First-principles data

Crystal  Space group  System  Method  Calculated band gap [eV]
Cs2AgVS4  Fddd  structure from r2SCAN with the rVV10 vdW correction  r²SCANh  2.29